compound & space group & system & functional & result \\
\hline
LiBeP & P4/nmm & +1% biaxial strain in the (001) plane & r²SCAN & computed band gap 1.51 eV \\
Co$_3$Ru$_2$PtSi$_3$ & Amm2 & on the lattice of Pd3Ru2PtSi3 & GGA-PBEsol & net magnetic moment 0.51 μB per atom \\